Simulation summary

compound, symmetry, case, theory, remark, result
amorphous In-Ga-Zn oxide (In:Ga:Zn = 1:1:2), -, "Zn atom (bonded to 4 O; 3.48 Å from the defect) at interstitial H (charge -1; as a hydroxyl; nearest metals Zn at 2.4 Å, Zn at 2.4 Å, Zn at 2.5 Å, Zn at 2.8 Å and In at 2.9 Å)", HSE06 on r2SCAN geometries, "such values missed their lab check; a learned potential made the glass; it may ionize in a larger cell; metals trap two of the electrons, and in HSE06 such forms are almost never as stable as charge +1; includes a lasting rearrangement of the glass", ⁶⁷Zn C_Q -10.3 MHz
Si0.5Ge0.5(100)-(2 × 1) with singly H-capped dimer atoms and 4.9 × 10¹⁴ cm⁻² of H replaced by Cl, -, "recoil ejection of SiCl from the surface, T = 0 K, supercell area 1.22 nm², one trajectory following a 7.965 eV outward normal recoil of the whole SiCl species, with its Si atom 2.03 Å deeper than the topmost atom and 3 Si–Ge bonds to the surface", r2SCAN molecular dynamics, -, restoring force on SiCl at 120.3 fs 0.63 eV/Å; restoring force on SiCl at 148.9 fs 0.43 eV/Å; restoring force on SiCl at 181.9 fs 0.25 eV/Å
M-phase (P21/c) Hf0.5Zr0.5O2 (010) film with 5 layers of metal ions and vacuum on both sides, -, "plane-by-plane Hf/Zr ordering, uncovered surfaces", one-shot HSE06 on r2SCAN+rVV10 orbitals and geometries, not checked against measurements, surface formation energy (mean of both faces) 1.37 J/m^2; energy measured from that of the bulk P21/c monoclinic structure 453.8 meV per cation
a-GaZnO (Ga:Zn = 2:1), -, "O atom (bonded to 2 Ga and 1 Zn; 2.88 Å from the defect) at an O vacancy with one H 3.4 Å away (charge +1; as H on metal; the missing O was bonded to 2 Ga and 1 Zn; the metals nearest to the vacant site are Ga at 1.7 Å, Ga at 2.0 Å, Zn at 2.1 Å, Ga at 3.3 Å and Zn at 3.4 Å)", LAK on r2SCAN geometries, such values missed their lab check; a learned potential made the glass, C_Q(¹⁷O) 4.31 MHz
gas-phase ligand exchange TaH3Cp2 + AlCl3 → TaH2Cp2Cl + AlHCl2, -, -, ωB97X-D3(BJ), -, S(products) − S(reactants) at 298 K and 1 bar 11.5 J/(mol K); zero-point energy difference (products minus reactants) -0.8 kJ mol⁻¹
rutile TiO2, P42/mnm, "Al on Ti's site next to Ga on Ti's site, charge -1, spin 1/2, about C1 symmetry, nucleus: O with 1 Al at 1.96 Å, 1 Ga at 2.06 Å and 1 Ti at 2.19 Å, with the most spin", HSE06, this charge is never the stable one, site-projected net spin of p character (PAW sphere) 0.711 electrons
the reaction CH3CNCH3* → CH3CNCH2* + H* on Co/Si-terminated CoSi2(110), -, -, rev-vdW-DF2, -, length of the breaking C-H bond in the transition state 1.58 angstrom; magnitude of the TS imaginary frequency with the slab atoms held fixed 824 1/cm; transition-state net Bader charge of the adsorbate -1.15 e; ZPVE correction to the forward barrier height -0.15 eV
Pt(111)/Pca2_1-Hf0.5Zr0.5O2(111)/Pt(111) junction in short circuit, -, "6 cation planes thick, ordered alloy, fcc Pt strained to fit the film, abrupt single-domain model, polarization counted from cubic fluorite, with 1/2 O added and 1/2 H added for each outermost cation at its top interface, polarized away from the top interface", LDA on r2SCAN+rVV10 geometries, not checked against measurements; an electrode reconstructed; an electrode reconstructed in the reference capacitor; includes any change in the interface's reconstruction, "energy of OH addition to the stoichiometric interface with respect to O2 and H2 at 0 K, uncorrected -2.45 eV per OH added"
Pmc21 MgZnO2 doped with 1.3×10^21 cm^-3 Zr on Mg sites (6.25% substitution), -, "ordered-alloy model without spin-orbit coupling, periodic arrangement of neutral dopant atoms, undoped bulk r2SCAN cell dimensions", HSE06 on r2SCAN geometries, not checked against measurements, free-electron-to-donor ratio n/ND 2; calculated Eg (undoped host) 3.844 eV
a-In–Ga–Zn–O with cation ratio In:Ga:Zn = 5:1:3, -, "O atom (bonded to 2 In and 1 Zn; 2.96 Å from the defect) at an O vacancy holding one H (charge -1; as H on metal; the missing O was bonded to 2 In and 2 Zn; nearest metals In at 1.6 Å, In at 2.0 Å, Zn at 2.1 Å, Zn at 3.2 Å and Zn at 3.5 Å)", LAK on r2SCAN geometries, "such values missed their lab check; a learned potential made the glass; metals trap two of the electrons, and in HSE06 such forms are almost never as stable as charge +1; the sign means little, as η is near 1", C_Q(¹⁷O) -2.93 MHz
monoclinic Al7ScN8, No. 8, "Sc-site Pt, alloy with ordered site occupancies", HSE06, -, luminescence band width at 300 K for capture of a hole by the defect with charge -1 0.58 eV
the gas-phase oxidative addition IrH(PF3)3 + H2O → IrH2(OH)(PF3)3, -, -, PW6B95-D3(BJ)//ωB97X-D3(BJ), the same calculation in ωB97M-V missed its lab check on activation energies, singlet TS enthalpy relative to isolated reactants (T = 298 K) 109.6 kJ mol⁻¹
"2H-MoSe2:Sn (P63/mmc, [Sn] = 6.7×10²⁰ cm⁻³, 4.17% of Mo sites)", -, "layered bulk, periodic dopants (q = 0), undoped r2SCAN+rVV10 cell, w/o SOC", r2SCAN on r2SCAN+rVV10 geometries, not checked against measurements, "doping-induced shift of the lowest level of the split valence band edge (minority spin) -0.278 eV; spectral weight of the lowest VBM-derived level (minority spin) 22 %; doping-induced energy shift of the second-lowest VBM sublevel, minority spin -0.047 eV; share of the valence-band-edge spectral weight in its second-lowest split component (minority spin) 65 %"
"one N2 molecule on free-standing monolayer 1H-MoS2, vacancy of one Mo plus all six S neighbours", -, -, rev-vdW-DF2 on r2SCAN+rVV10 geometries, r2SCAN+rVV10 missed its lab check on the few such cases measured; the molecule can also react with the sheet, ΔE_ads in the physisorption well (negative when bound) -0.122 eV
diamond-cubic Ge, No. 227, "In-vacancy complex (In_Ge–Va_Ge), experimental lattice constants, charge state -2, spin S = 1/2, near-C2h point symmetry", r2SCAN on HSE06 geometries, probably depends on the cell's size; sensitive to the k-mesh, spin population summed over all Ge atoms 1.00 electrons; spin population summed over all In atoms 0.00 electrons
an N vacancy near the interface of SiO2 on Si3N4 (model 2), -, "2.2 Å into the amorphous Si3N4 from interface 2, at a site bonded to 3 Si", HSE06, one site in one model; a metastable level; this method missed its lab check; includes rebonding, ε_vert(0→+1) − E_VBM(a-Si3N4) 0.20 eV; reorganisation energy released in charge state +1 after vertical charge transition from 0 2.89 eV; mass-weighted distortion ΔQ (+1/0) 14.3 amu^½ Å
a-InGaZnO4 (6.9 OH/nm²), -, "Cl atom (in AlCl; bonded to Al; accepting an H bond from O) of the adsorbed product of the step O-H* + O-AlMeCl* → (O)2AlCl* + CH4 (earlier: AlMe2Cl monomer binds at O-H and loses Me as CH4), adsorbate coverage of 0.86 per nm²", PBEsol ΔSCF on r2SCAN+rVV10 geometries, "not checked against measurements; one small patch, and a learned potential made the glass; the surface is metastable, as it has a lower form; the product may have lower forms", "Cl 2p3/2 core-electron binding-energy shift relative to molecular dimethylaluminium chloride in the gas phase, Cl bound to Al -1.93 eV"
wurtzite ZnO, -, "S–vacancy complex (S_O–Va_O), net magnetization 0 μB (q = +2), 1 μB (q = +1), metastable geometry for q = +1", r²SCAN, "one charge is never the lowest (negative U); from an extrapolated curve; such barriers missed their lab check, and real ones can be far lower", "classical electron capture barrier at charge +2 from the configuration coordinate diagram 0.13 eV; electron capture barrier from Marcus theory (initial charge state +2) 0.14 eV; Marcus-theory energy barrier to hole capture, initial charge +1 0.00 eV"
amorphous In-Ga-Zn oxide (In:Ga:Zn = 1:3:6), -, "Zn atom (with a share of the trapped electrons; neighbours O at 2.01, 2.04 and 2.08 Å; nearest metal Zn at 2.66 Å; 1.73 Å from the defect) at an O vacancy (charge 0; the missing O was bonded to 1 Ga and 3 Zn; nearest metals Zn at 1.7 Å, Zn at 1.7 Å, Zn at 1.9 Å, Ga at 2.1 Å and Ga at 3.3 Å)", r²SCAN, not checked against measurements; a learned potential made the glass; with the core hole its sign may differ, Zn 1s XPS binding energy shift (initial-state approximation) referenced to the mean of all Zn sites in the defect-free film 0.70 eV; initial-state Zn 1s core-level shift (CLS) from the same atom's binding energy in the pristine structure 0.82 eV
"(-111) surface of monoclinic HfO2, hydroxylated with 2.3 terminal and 2.3 bridging OH groups per nm², after addition of 6.1 HCl per nm²", -, "recoil ejection of HCl from the surface, HCl kicked as a whole along the outward surface normal, no covalent bonds to the surface, Cl outermost, 1.31 nm² cell, 0 K", HSE06 on r2SCAN geometries, not checked against measurements, energy to remove a neutral HCl fragment to infinity without any relaxation 0.27 eV
Ir interstitial in a-LaAlO3, -, "cell average, taking the minimum-energy configuration from each cell", PBEsol on r2SCAN geometries, not checked against measurements; a learned potential made the glass, (3+/2+) triple donor level above the valence band 1.15 eV; (2+/1+) double donor level above the valence band 1.35 eV; (1+/1−) transition level above the valence band 2.14 eV
bare C54-TiSi2(001), -, "Br atom (bonded to 2 Ti of the surface) of adsorbed atomic Br, coverage 0.64 per nm²", r2SCAN+rVV10, "the thin slab distorts; the surface is metastable, as it has a lower form; includes a rearrangement of the slab; a bond of the surface opens", shortest Br(adsorbate)–Ti(surface) bond length 2.65 angstrom; longest adsorbate–surface Br–Ti bond 2.77 angstrom; vertical distance above the highest heavy atom of the adsorbate-free surface 2.1 angstrom
ZnF2(110), -, "reaction Zn* + F* + Htfac(g) → Zn(tfac)* + HF(g) (tfac = trifluoroacetylacetonate) at a top Zn atom (originally bonded to 5 F), 1.65 nm² cell", RPBE//r2SCAN+rVV10, not checked against measurements, reaction energy for uptake of the ligand 0.53 eV
M-phase (P21/c) Hf0.5Zr0.5O2 (001) film with 6 layers of metal ions and vacuum on both sides, -, "Hf/Zr alternating planes, 2×1 cell, bare surfaces, 2 Nd_Hf and 1 V_O per 53 Å² cell, dopants in the central layers", r2SCAN+rVV10, not checked against measurements; its sign can depend on which middle layer the dopants took, "doping-induced shift in the vacuum-level offset (high-E_vac side minus low-E_vac side, as assigned before doping) -0.28 eV"